Computed values

- Fe$_{2}$Si (P6$_{3}$/mmc), at 6 GPa: GGA-PBE magnetic moment 1.1 μB/atom
- AgNi (P4/mmm): LDA (VWN) magnetic moment 0.1 μB/atom
- S$_{8}$TaTi$_{2}$V (Cmm2): GGA-PBEsol magnetic moment 0.1 μB/atom
- HfTiTa2O8 (C222): GGA-PBEsol magnetic moment 0.1 μB/atom